Sc3SiB4 (Pmmm, No. 47); DFT-r2SCAN; formation energy -0.78 eV/atom
NbNi2 (Immm); DFT-r2SCAN; formation energy -0.21 eV/atom
Be2MgTe3 (Cc, No. 9); HSEsol; volume 25.2 Å³/atom
Ti2SiTe6 (P-31m, No. 162); r2SCAN+rVV10; magnetic moment 0.00 μB/atom
Ni3Th (Immm, No. 71); r2SCAN+rVV10 (remark: the magnetic order is undecided); largest atomic moment 0.24 μB; magnetisation 0.06 T; size of the spin polarisation at Fermi level 31 %; lead of parallel spins over the best other order 0.0 meV per magnetic atom
AuRh5Mg6 (100) surface (Cmmm, No. 65); DFT-r2SCAN; surface energy 1.61 J/m2
Al4Ir3CoY4 (Pm, No. 6); DFT-r2SCAN; shear modulus 42 GPa; Young's modulus 113 GPa
GaHfSb (P4/nmm, No. 129); r2SCAN+rVV10; magnetic moment 0.00 μB/atom
Sc7C5 (C2/m); DFT-r2SCAN; formation energy -0.55 eV/atom
Ni2La5Si3 (P63/m, No. 176); DFT-r2SCAN; density 5.99 g/cm³; energy above competing phases 10 meV/atom; cohesive energy 4.95 eV/atom; states at Fermi level 0.73 per eV per atom
Al3InP4 (I-42m, No. 121); DFT-r2SCAN; bulk modulus 85 GPa
BeBCN3 (301) surface (C2221, No. 20); DFT-r2SCAN; surface energy 2.42 J/m2
BaMnB2O6 (R-3, No. 148); r2SCAN+rVV10; density 4.44 g/cm³; energy above competing phases 45 meV/atom; cohesive energy 6.20 eV/atom
hafnium digermanide (HfGe2) (Fddd, No. 70), isolated Ga solute atom; DFT-r2SCAN; heat of solution of Ga 0.09 eV; heat of solution of Ga at saturation 0.56 eV; change of volume by one atom of Ga 0.7 Å³; excess of the heat at saturation over that from the element 0.48 eV
AlOsRe4WV3 (100) surface (I4/mmm, No. 139); DFT-r2SCAN; surface energy 3.27 J/m2
Ru2CuO6 (P-1, No. 2); r2SCAN+U; density 5.10 g/cm³; energy above competing phases 53 meV/atom
MoLaO3 (Pnma, No. 62); r2SCAN+U; volume 13.5 Å³/atom
Ir2ZrSc (P4/mmm, No. 123); HSEsol; magnetic moment 0.00 μB/atom
W4Ta3C2 (I4/mmm, No. 139); DFT-r2SCAN; formation energy -0.29 eV/atom
Be2SiO4 (R-3), (0001) surface; DFT-r2SCAN; surface energy 1.44 J/m2
Al3InSb4 (Pmm2, No. 25); r2SCAN+rVV10; bulk modulus 54 GPa
Cd2TeS (P3m1); r2SCANh; theoretical least direct gap 0.99 eV; theoretical band gap with spin-orbit coupling 0.72 eV; density 5.33 g/cm³; energy above competing phases 55 meV/atom
TiZr2MgN4 (P42/mmc, No. 131); DFT-r2SCAN; formation energy -1.76 eV/atom
Cu3Pt6Co18Si (P-3m1, No. 164); DFT-r2SCAN; bulk modulus 218 GPa